Computed values

- Ba₃Pt₃Sr in R3̄, rhombohedral: PET-OMat-S (machine-learned potential) (remark: without LO-TO splitting) highest optical phonon frequency at Γ 135 cm-1
- HfO₄Sn in Pmn2₁, orthorhombic, N substituting for O (N_O) (next to 2 Hf and 1 Sn), N doping level: 12.5%: PBEsol total magnetization of the cell 1 μB, maximum spin magnetic moment on a single atom 0.542 μB
- Bi₂O₁₀Se₃ in C2/c, monoclinic: HSE06 theoretical max. energy gap near EF 5.108 eV, theoretical E_gap (HOMO-LUMO) 5.108 eV
- ordered In₀.₅Ga₀.₅Te in I4/mcm, tetragonal, (101)-oriented surface, 7.8-Å-thick slab: r2SCAN theoretical band-gap energy 0.42 eV
- CN₂NbTi₂ in I4mm, tetragonal, (100)-oriented surface, 9.1-Å-thick slab: r²SCAN+D3(BJ)-ATM theoretical band-gap energy 0.00 eV
- C₅Hf₂Ti₆ in Cm, monoclinic: LDA electronic density of states near the Fermi level (within about 0.4 eV) 0.512 states/eV per atom
- PdAu2Zn6 in C2/m: r2SCAN lattice parameter a 8.986 Å, b-axis length 3.759 Å, cell length c 8.366 Å, theoretical density 11.21 g/cm^3, mean NN distance 2.660 Å, angle between the a and c axes of the conventional cell 110.6 deg
- BaPPd in I4₁md, tetragonal: MACE-MPA-0 (machine-learned potential) lowest zone-center optical phonon frequency (negative if imaginary) 67.70 cm-1
- Fe₂Hf₂Zn in P4/mbm, tetragonal, Mn substituting for Fe (Mn_Fe), 1 in every 12 substituted: MACE-MPA-0 (machine-learned potential) substitution energy 0.17 eV
- ErGeTi, thin (001)-oriented layer, approx. thickness 8 Å, Gd instead of the outermost Er: PBEsol magnetic moment 2.25 μB per atom
- Cu₆La₂Sr in P6/mmm, hexagonal: PBEsol V/N 20.1 Å^3/atom
- AlAs₃In₄P₂ in Cm, monoclinic: PET-OMAD-S (machine-learned potential) Debye characteristic temperature from elastic data 271.1 K
- CaO₈SrU₂ in P2/m, monoclinic, neutral O monovacancy (V_O) (site 2 of 4), calculated in a cell of 24 atoms: B3PW91 total magnetization of the cell 2 μB, maximum spin magnetic moment on a single atom 1.042 μB
- Sc2PAs in R-3m: r2SCAN lattice parameter a 3.816 Å, cell length c 18.69 Å
- AuCaSnY in F4̄3m, cubic, (110)-oriented surface, 10.3-Å-thick slab: r²SCAN+SOC (remark: doubtful: it includes the strain energy of another functional's geometry) surface energy per unit area 0.73 J m⁻²
- AgInSe2, (11-20) film, about 9 Å thick (on the ordered crystal's own axes), with Te for the outermost Se: BEEF-vdW E_vac − E_VBM 5.49 eV
- Ni₃Sn in I4/mmm, tetragonal, (100)-oriented surface, 5.6-Å-thick slab: PBEsol surface energy per unit area 1.94 J m⁻²
- BrHOSr in C2/m, monoclinic, (010)-oriented surface, 8.5-Å-thick slab: HISS (remark: doubtful: it includes the strain energy of another functional's geometry) surface energy per unit area 0.39 J m⁻²
- As₃GaIn₃P in P1, triclinic, C substituting for As (C_As) (next to 4 In), 1 in every 12 substituted: HSE06 theoretical max. energy gap near EF 0.701 eV, theoretical E_gap (HOMO-LUMO) 0.000 eV
- AgMg₂Sc₃ in P4/mmm, tetragonal: HSE06 E_f -0.13 eV per atom
- AgSbTe in C2/m, monoclinic: HSEsol+SOC V/N 28.0 Å^3/atom
- Pt₂S₃Se₅Zr₂ in Pm, monoclinic: rev-vdW-DF2 theoretical band-gap energy 0.00 eV
- ordered Ba₀.₂₅Ca₀.₇₅Al₂ in P3m1, trigonal, Ti substituting for Ca (Ti_Ca) (next to 12 Al, 3 Ba and 1 Ca), 1 in every 9 substituted: HSE06 (remark: doubtful: it includes the strain energy of another functional's geometry) substitution energy 1.18 eV
- Ag₃CuPd₄ in C2/m, monoclinic: PBEsol electronic density of states near the Fermi level (within about 0.4 eV) 0.639 states/eV per atom